First-principles data

HSE06 ΔSCF on r2SCAN+rVV10 geometries gives a surface Hf atom (bonded to 6 O, and to F of the adsorbate; 1.7 Å below the adsorbate-free surface's top heavy atom; Hf-O 1.96 to 2.56 Å, Hf-adsorbate F 2.33 Å) beside reacted NF3 (split into FN (on O) and 2 × F (on Hf)) on hydroxylated monoclinic HfO2(-111), with 2.3 terminal OH and 2.3 bridging OH per nm² (coverage 0.76 per nm²) (remark: its lab check passed, but had no case like this; its calibration, in a metal, may not carry over; other products may be lower; less sure for a transition metal in a compound) an EB(Hf 4f7/2) (adsorbate-free surface E_vac = 0, calibrated to one experimental line) of 21.89 eV.
HSE06 ΔSCF on r2SCAN+rVV10 geometries gives a Hf atom (in Br2HHfS; bonded to S and 2 Br, and to 2 O of the surface) of the adsorbed product of the step O-HfBr3* + H2S → O-HfBr2(SH)* + HBr (earlier: HfBr4 binds at O-H and loses Br as HBr) on α-cristobalite SiO2(101) with 4.9 single silanols per nm² (coverage 0.61 per nm²) (remark: its lab check passed, but had no case like this; its calibration, in a metal, may not carry over; the product may have lower forms; less sure for a transition metal in a compound) an EB(Hf 4f7/2) (adsorbate-free surface E_vac = 0, calibrated to one experimental line) of 22.89 eV.
r2SCAN ΔSCF on r2SCAN+rVV10 geometries gives a Hf atom (bonded to 4 O, and to 3 O of the surface) of intact adsorbed Hf(OMe)4 on a-Al2O3 functionalized with OH at 7.2 groups/nm² (surface concentration Γ = 0.90 nm⁻²) (remark: its lab check passed, but had no case like this; one small patch, and a learned potential made the glass; the surface is metastable, as it has a lower form; partly dissociated, with a bond stretched by over 18%; its calibration, in a metal, may not carry over; a bond of the surface opens; less sure for a transition metal in a compound) an EB(Hf 4f7/2) (adsorbate-free surface E_vac = 0, calibrated to one experimental line) of 21.70 eV.